When BiPd$_4$In$_4$Sb$_3$ in P$\bar{4}$3m, no. 215 is calculated with MACE-MPA-0 (machine-learned potential), the wavenumber of the lowest-lying optical phonon at the Brillouin zone centre (negative if imaginary) is 52.14 1/cm.